Calculated properties

- first intermediate in the aqueous cleavage of the W-O bond of WO2(OH)-OWO2OH (a cluster model of WO3) by acetic acid, 3 further explicit waters, etchant at 1 mol/L, a path on which the metal first binds the new group; at this point: with the bond whole and a new group other than water on the metal: ωB97M-V/SMD//B3LYP-D4 W-O WBO (bond to leaving group) 0.80